Computed values

Formula & Case & Method & Remark & C_Q (e²qQ/h) of ¹⁷O [MHz] \\
\hline
InGaZnO4 in the amorphous phase & O atom (bonded to 3 In and 1 Ga; 2.97 Å from the defect) at an O vacancy holding one H (charge +1; as H on metal; the missing O was bonded to 3 In and 1 Zn; nearest metals Zn at 2.1 Å, In at 2.1 Å, In at 2.6 Å, In at 2.8 Å and Ga at 3.0 Å) & HSE06 on r²SCAN geometries & such values missed their lab check; a learned potential made the glass; the structure isn't a minimum in HSE06 & 3.35 \\